First-principles data

r²SCAN+U+rVV10 predicts that trigonal LiTl3Co2Cl8 (P-3m1, No. 164) has a net spin moment of 0.0 Bohr magnetons per atom. r²SCAN+U predicts that rhombohedral Na4NiCo3O8 (R-3m, No. 166) has a net spin moment of 0.1 Bohr magnetons per atom. r²SCAN+U+rVV10 gives monoclinic (NH4)2Ni(SO4)2·6H2O (P21/c, No. 14) a net spin moment of 0.1 Bohr magnetons per atom. r2SCAN predicts that tetragonal Cs2AgCdF6 (I4/mmm, No. 139) has a net spin moment of 0.0 Bohr magnetons per atom. r²SCAN+U predicts that orthorhombic Tl2PuF6 (Immm, No. 71) has a net spin moment of 0.4 Bohr magnetons per atom. r2SCAN gives cubic Ca12AgZn6 (Im-3, No. 204) a net spin moment of 0.0 Bohr magnetons per atom. r²SCAN+U gives rhombohedral Pu2BrCl4 (R-3m, No. 166) a net spin moment of 1.6 Bohr magnetons per atom. r²SCAN+rVV10 predicts that orthorhombic SrAuNpTe3 (Cmcm, No. 63) has a net spin moment of 0.0 Bohr magnetons per atom. r2SCAN gives cubic V6AlSn (Pm-3, No. 200) a net spin moment of 0.0 Bohr magnetons per atom. r2SCAN predicts that hexagonal MgZr5Sn3 (P63/mcm, No. 193) has a net spin moment of 0.0 Bohr magnetons per atom. r²SCAN+rVV10 gives cubic Cs2RhBr6 (Fm-3m, No. 225) a net spin moment of 0.1 Bohr magnetons per atom. r2SCAN gives monoclinic Th2Cr2C3 (C2/m, No. 12) a net spin moment of 0.0 Bohr magnetons per atom.